PET-OMat-S (machine-learned potential) run on ordered W₀.₅Mo₀.₅O₃ (P4cc), biaxially strained by +2% in the (110) plane finished: strain energy per atom = 8.408 meV/atom, average in-plane stress (σxx + σyy)/2 (tensile > 0) = 5.099 GPa
Stillinger-Weber (force field) run on 8H-zinc sulfide, biaxially strained by -4.5% in the (0001) plane finished: strain energy per atom = 49.84 meV/atom, average in-plane stress (σxx + σyy)/2 (tensile > 0) = -11.86 GPa
CHGNet 0.3.0 (machine-learned potential) run on BiRuFe2O6 (R3), +1.8% shear strain between [0001] and [1-100] finished: strain energy per atom = 0.381 meV/atom, σ_shear = 0.532 GPa
PET-OMat-S (machine-learned potential) run on ordered RuGe₀.₅Si₀.₅ (P2₁), uniaxial strain ε = -0.75% along [010] finished: strain energy per atom = 0.371 meV/atom, applied uniaxial stress (σ > 0 for tension) = -1.112 GPa
SevenNet-l3i5 (machine-learned potential) run on calcium metavanadate (C2/m), uniaxial strain ε = +1% along [001] finished: strain energy per atom = 0.242 meV/atom, applied uniaxial stress (σ > 0 for tension) = 0.503 GPa
GFN1-xTB (tight binding) run on In3P2As (Pmm2), -2% biaxial strain in the (001) plane finished: strain energy per atom = 4.659 meV/atom, average in-plane stress (σxx + σyy)/2 (tensile > 0) = -1.398 GPa
r2SCAN meta-GGA run on magnesium metagermanate (R32), biaxially strained by +1.6% in the (112̄0) plane finished: strain energy per atom = 5.385 meV/atom, average in-plane stress (σxx + σyy)/2 (tensile > 0) = 5.848 GPa
MACE-MPA-0+D3(BJ) (machine-learned potential) run on Mg3Zn4O7 (Imm2), +0.75% shear strain between [010] and [100] finished: strain energy per atom = 0.044 meV/atom, σ_shear = 0.157 GPa
DFT (PBE) run on Li₂TaNbO₆ (R3), biaxially strained by +4.5% in the (0001) plane finished: strain energy per atom = 41.82 meV/atom, average in-plane stress (σxx + σyy)/2 (tensile > 0) = 11.89 GPa
Tersoff (force field) run on 2H-Si₀.₅Ge₀.₅, biaxially strained by +3% in the (0001) plane finished: strain energy per atom = 22.74 meV/atom, average in-plane stress (σxx + σyy)/2 (tensile > 0) = 5.444 GPa
DFT (PBE) run on Y₂GaSn₂As (Amm2), uniaxial strain ε = -0.8% along [100] (remark: doubtful) finished: strain energy per atom = 0.367 meV/atom
r2SCAN meta-GGA run on In₂Ga₂AsSb₃ (Cm), biaxially strained by +1.5% in the (001) plane finished: strain energy per atom = 3.719 meV/atom, average in-plane stress (σxx + σyy)/2 (tensile > 0) = 1.280 GPa
DFT-LDA run on SnSi₂Ge₃ (I4̄m2), (001)-plane biaxial strain: +3%, cell clamped out of plane finished: strain energy per atom = 20.55 meV/atom, average in-plane stress (σxx + σyy)/2 (tensile > 0) = 4.534 GPa
CHGNet 0.3.0 (machine-learned potential) run on SnGeSi (Imm2), biaxially strained by +0.8% in the (100) plane (remark: doubtful: it relaxed to a cell whose proportions differ from the given one's by over 8%) finished: strain energy per atom = 0.334 meV/atom, average in-plane stress (σxx + σyy)/2 (tensile > 0) = 0.276 GPa
DFT (PBEsol) run on Cd2ZnTe3 (Imm2), +0.75% uniaxial strain along [001] finished: strain energy per atom = 0.165 meV/atom, applied uniaxial stress (σ > 0 for tension) = 0.225 GPa
DFT (PBEsol) run on barium sulfide (P6₃/mmc), uniaxial strain ε = +2.4% along [11̄00] finished: strain energy per atom = 2.956 meV/atom, applied uniaxial stress (σ > 0 for tension) = 1.311 GPa